Calculated properties

Crystal & Symmetry & System & Functional & Remark & net spin magnetic moment per cell [Bohr magnetons] \\
\hline
Sr2CoNbO6 & Fm-3m & Sn substituting for Co, 1 in 4 & PBEsol & doubtful: two programs disagree under PBEsol & 0.073 \\